| formula | symmetry | system | method | result |
|---|---|---|---|---|
| niobium phosphide NbP | I41md, tetragonal | (110) surface, 3.5 Å thick film | MS2 | WF 4.24 eV |
| InSSbTe2 | R3m, rhombohedral | - | PET-OMat-S+D3(BJ) (machine-learned potential) | volume per atom 28.4 Å3/atom |
| CoGeNiSi | Pmm2, orthorhombic | (110) surface, 4.4 Å thick film | DFT (PBEsol) | nearest-neighbor distance averaged over all atoms 2.329 Å; film thickness (nucleus to nucleus) 2.684 Å; minimum nearest-neighbour distance 2.301 Å |
| MoSeS | C2/m | sheet, 1 layer | r2SCAN+D3(BJ) | electron affinity 4.11 eV |